LDA gives CoBaSeSO8 (Cm) (parallel (FM) spin order) a calculated VBM–CBM gap of 0.00 eV.
HSE predicts that the rhodium phosphide Rh3P2 (P-4m2) has an electronic density of states near the Fermi level (within about 0.2 eV) of 0.332 states/eV per atom.
r²SCAN predicts that the cesium rubidium gadolinium selenide CsRb3Gd4Se8 (R-3m) has a net spin moment of 1.75 Bohr magnetons per atom.
GGA-PBEsol predicts that SrCr2O5 (P21/m) has a calculated VBM–CBM gap of 0.00 eV.